* the reaction CCHO* + O* → CCO* + OH* on Ir(211): optB88-vdW//rev-vdW-DF2 (remark: the same calculation in rev-vdW-DF2 missed its lab check) activation barrier from the separately adsorbed reactants 1.58 eV